[RPBE//rev-vdW-DF2] CO2(ads) on Mo(111) (remark: the same calculation in rev-vdW-DF2 missed its lab check): energy of adsorption (negative = exothermic) = -1.29 eV, formation energy w.r.t. H2O(g) + CH4(g) + H2(g) = 0.73 eV
[RPBE//rev-vdW-DF2] cleavage of oxygen from surface-bound OSiO, with SiO and O both staying adsorbed, on Mo3Si(110) terminated by silicon: reaction barrier measured from the adsorbed reactant = 1.18 eV
[ωB97M-V//r2SCAN+rVV10 with a CCSD(T) cluster correction] hydroxylated α-cristobalite SiO2(101) surface with a single-silanol density of 4.9 OH/nm², etch step (*O)3Si(OH) + HF(g) → (*O)3SiF + H2O(g) (HF replacing OH, with a neighbouring group of the surface as the proton's relay), 1.63 nm² cell (remark: not checked against measurements): initial-state adsorption energy E_ads (negative values indicate binding) = -0.61 eV, ΔE (separated reactants → separated products) = -0.24 eV, energy change from the separated reactants to the products as adsorbed, desorption not included = -0.49 eV, product desorption energy = 0.24 eV
[CCSD(T)//ωB97X-D3(BJ)] gaseous Rh(CO)2(NO), name: dicarbonyl(nitrosyl)rhodium (remark: not checked against measurements; spin-contaminated): ionisation energy (vertical) = 8.90 eV, E(neutral) − E(anion) with both at the neutral equilibrium geometry = 1.44 eV, adiabatic EA = 1.74 eV, VDE (anion) = 1.96 eV